DFT results

Crystal & Symmetry & Theory & Remark & Highest-frequency Γ mode without LO–TO splitting [cm^-1] \\
\hline
Au6TeO6 & R-3 & MACE-MPA-0 (machine-learned potential) & without LO-TO splitting & 454 \\
ZrSeTe & C2/m & r²SCAN+rVV10 & without LO-TO splitting & 237 \\